Calculated properties

| Compound | Symmetry | Case | Functional | Remark | Result | observed |
|---|---|---|---|---|---|---|
| VTiO4 | Cmmm, No. 65 | - | PBEsol | - | mean atomic volume 10.0 Å³ per atom | - |
| Au3Li | I4/mmm, No. 139 | +1.5% biaxial strain parallel to (001) | WC | - | mean density of states in a window of roughly ±0.2 eV centred on EF 0.247 states/eV per atom; mean Fermi speed 10.74 10⁵ m/s; strain energy Es 2.614 meV atom⁻¹; direction-averaged in-plane stress σip (positive for tension) 1.731 GPa | - |
| Y3Na3Se5S | Cm, No. 8 | under 4 GPa pressure | r2SCAN | - | static relative permittivity 11.6 | - |
| wurtzite beryllia | P6_3mc, No. 186 | - | GW (G0W0@PBE) | - | computed lowest direct band-gap energy E_dir 10.37 eV | band gap 10.5 eV |
| AlLuLaScO6 | R3, No. 146 | - | SevenNet-l3i5 (machine-learned potential) | - | E_f -3.39 eV/atom | - |
| scandium aluminate (ScAlO3) | R3c, No. 161 | - | vdW-DF-C09 | - | electron effective mass m* 3.28 mₑ | - |
| Hf2Si3C5 | P3m1, No. 156 | +3% biaxial strain parallel to (11-20) | LDA | - | computed lowest direct band-gap energy E_dir 1.037 eV | - |
| TaSn2ScO6 | Pmm2, No. 25 | - | PBE | doubtful | unit-cell parameter c 4.563 Å | - |
| GeSiO4 | C2221 | +1% uniaxial strain along [001] | PBE | - | mean atomic volume 15.4 Å³ per atom | - |
| VLaLiO4 | P4/nmm, No. 129 | - | PBE+U | - | net magnetization 0.00 μB/atom | - |
| ordered Cd0.25Mg0.75O | P3m1, No. 156 | - | HSE06@PBE | - | computed lowest direct band-gap energy E_dir 2.576 eV | - |
| CuCr2O4 | Fd-3m | -0.75% biaxial strain in the (111) plane | PBE | doubtful | mean density of states in a window of roughly ±0.4 eV centred on EF 0.512 states/eV per atom; DOS spin polarization near EF 98.74 % | - |
| GaIn2SbAs2 | Imm2, No. 44 | - | PET-OMat-S (machine-learned potential) | - | VRH shear modulus G 26.05 GPa; E_Hill 65.98 GPa | - |
| CoAl | R-3m | +1% biaxial strain in the (0001) plane | MEAM (force field) | doubtful: it relaxed to a cell whose proportions differ from the given one's by over 8% | strain energy Es 1.316 meV atom⁻¹; direction-averaged in-plane stress σip (positive for tension) 1.653 GPa | - |
| Sn3SiO8 | C2/m | -1% biaxial strain in the (001) plane | PBEsol | - | reciprocal of the direction-averaged inverse hole effective mass 1.567 mₑ; strain energy Es 2.194 meV atom⁻¹; direction-averaged in-plane stress σip (positive for tension) -3.064 GPa | - |
| ZrSi2O6 | C222, No. 21 | -2% [100] uniaxial strain | PBE | - | mean atomic volume 17.3 Å³ per atom | - |